Calculated properties

HSE06+D3 predicts that monoclinic Ga$_{2}$AlInSe$_{6}$ [Cm] has a mean distance from Al to its 6 nearest neighbours of 2.586 Å and a mean distance from In to its 6 nearest neighbours of 2.738 Å.

r²SCAN gives monoclinic Sc$_{2}$Ga$_{4}$AlInO$_{12}$ [C2] a mean distance from Al to its 6 nearest neighbours of 1.966 Å and a mean distance from In to its 6 nearest neighbours of 2.160 Å.